PBEsol on HSE06 geometries gives the model's only N atom bonded to three Ga in the Al0.25Ga0.75N in a stack of Si3N4 on the polar faces of Al0.25Ga0.75N (remark: atoms' shifts narrowly missed their lab check; one small model of the interface) an initial-state N 1s binding-energy shift (relative to the mean line inside the Al0.25Ga0.75N) of -0.53 eV.